{"compound": "SSe3TaW", "space_group": "P3m1", "method": "LDA (VWN)", "density of electronic states g(E) within roughly 0.2 eV on either side of the Fermi level [states/eV per atom]": 0.461}
{"compound": "Ti3Mn", "space_group": "Immm", "method": "PET-OMat-S (machine-learned potential)", "mean atomic volume [Å³ per atom]": 15.2}
{"compound": "Cl6Cs2SnZn", "space_group": "Fm-3m", "method": "hybrid DFT (HSE06)", "calculated minimum vertical band gap [eV]": 3.509}
{"compound": "Fe2NiW", "space_group": "P4/mmm", "system": "at 2.5 GPa", "method": "DFT-PBEsol", "calculated VBM–CBM gap [eV]": 0.00}